Calculated properties

Task: estimate the HSE06-D3(BJ)//r2SCAN+rVV10 result for the reaction Zr(C2H5)* + F* + Zn(C2H5)2(g) → Zr(C2H5)2* + ZnF(C2H5)(g) at a top Zr atom (originally bonded to 6 F; already out on the surface, 6.4 Å from its lattice site) on fluorinated monoclinic ZrO2(-111), with 18.0 F per nm² (in a rebuilt form of the surface, 1.33 nm² cell) (remark: not checked against measurements; includes a rearrangement of the surface; the surface has many rebuilt forms, and lower ones may exist; the surface is metastable, as it has a lower form).
Answer: energy of reaction for ligand uptake 1.14 eV

Task: estimate the RPBE//r2SCAN+rVV10 result for the reaction Zr(OCH3)3* + F* + Si(CH3)3(OCH3)(g) → Zr(OCH3)4* + SiF(CH3)3(g) at the added Zr atom (originally bonded to 6 F) on β-ZrF4(100) + 1 ZrF4 unit (1.54 nm² surface cell) (remark: not checked against measurements).
Answer: energy of reaction for ligand uptake -0.13 eV

Q: What does RPBE//r2SCAN+rVV10 give for the reaction Mg* + F* + NH3(g) → Mg(NH2)* + HF(g) at a top Mg atom (originally bonded to 5 F) on (110) surface of MgF2 (1.58 nm² surface cell) (remark: not checked against measurements; a state may be metastable)?
A: The energy of reaction for ligand uptake is 1.87 eV.

Task: estimate the RPBE//r2SCAN+rVV10 result for the reaction Li* + F* + Hacnac(g) → Li(acnac)* + HF(g) (acnac = 4-iminopent-2-en-2-olate) at a top Li atom (originally bonded to 5 F) on (100) surface of LiF (1.18 nm² surface cell) (remark: not checked against measurements).
Answer: energy of reaction for ligand uptake 1.81 eV

Task: estimate the RPBE//r2SCAN+rVV10 result for the reaction Cr(CH3)2* + F* + CH4(g) → Cr(CH3)3* + HF(g) at a top Cr atom (originally bonded to 5 F) on CrF3(01-12) at its fivefold site (1.27 nm² cell) (remark: not checked against measurements; a state may be metastable; includes a rearrangement of the surface; its electronic state is in doubt).
Answer: energy of reaction for ligand uptake 2.86 eV

Task: estimate the r2SCAN+rVV10 result for the reaction Ga(acac)* + F* + Sn(acac)2(g) → Ga(acac)2* + SnF(acac)(g) at a top Ga atom (originally bonded to 6 F) on GaF3(01-12) surface at a six-coordinate site (2.01 nm² surface cell) (remark: not checked against measurements; a state may be metastable).
Answer: energy of reaction for ligand uptake -0.69 eV

Task: estimate the rev-vdW-DF2//r2SCAN+rVV10 result for the reaction Zr(CF3COO)2* + F* + CF3COOH(g) → Zr(CF3COO)3* + HF(g) at the added Zr atom (originally bonded to 6 F) on β-ZrF4(100) with one added ZrF4 unit (1.54 nm² cell) (remark: not checked against measurements).
Answer: energy of reaction for ligand uptake -0.04 eV

Q: What does rev-vdW-DF2//r2SCAN+rVV10 give for the reaction Pb(PMe3)* + PMe3(g) → Pb(PMe3)2* at a top Pb atom (originally bonded to 7 F) on β-PbF2 (111) facet (1.35 nm² surface cell) (remark: not checked against measurements; a state may be metastable; crowded by its periodic images)?
A: The energy of reaction for ligand uptake is 0.90 eV.

Task: estimate the HSE06-D3(BJ)//r2SCAN+rVV10 result for the reaction Ti* + F* + HNMe2(g) → Ti(NMe2)* + HF(g) at a top Ti atom (originally bonded to 4 O and 2 F) on fluorinated anatase TiO2(101) at an F density of 10.3 per nm² (1.16 nm² surface cell) (remark: not checked against measurements).
Answer: energy of reaction for ligand uptake 0.23 eV

Task: estimate the rev-vdW-DF2//r2SCAN+rVV10 result for the reaction YI2* + F* + SiI4(g) → YI3* + SiFI3(g) at a top Y atom (originally bonded to 8 F) on (010) surface of YF3 (1.66 nm² surface cell) (remark: not checked against measurements).
Answer: energy of reaction for ligand uptake -0.17 eV

Task: estimate the rev-vdW-DF2//r2SCAN+rVV10 result for the reaction Cr(HCOO)2* + HCOOH(g) → Cr(HCOO)3* + H* (on O) at a top Cr atom (originally bonded to 5 O) on clean Cr2O3(01-12) surface (1.32 nm² surface cell) (remark: not checked against measurements; a state may be metastable; the last uptake includes an O atom's return to its site).
Answer: energy of reaction for ligand uptake -1.78 eV

Q: What does RPBE//r2SCAN+rVV10 give for the reaction Hf(NH2)* + Cl* + NH3(g) → Hf(NH2)2* + HCl(g) at a top Hf atom (originally bonded to 4 O and 3 Cl) on chlorinated monoclinic HfO2(-111), with 9.2 Cl per nm² (1.31 nm² cell) (remark: not checked against measurements; a state may be metastable; includes the strain of a crowded layer; may include a rearrangement of the surface)?
A: The energy of reaction for ligand uptake is 0.00 eV.